TASK gives O vacancy with added H near the amorphous Al2O3/amorphous SiO2 interface (0.5 Å into the a-SiO2 from interface 1) (remark: one site in one model; a metastable level in HSE06; the defect moves or rebonds away from this site; includes a wider rearrangement of the stack; an unsure charge correction; the same calculation in HSE06 missed its lab check) a +1/0 CTL referenced to the VBM of amorphous Al2O3 of 4.44 eV.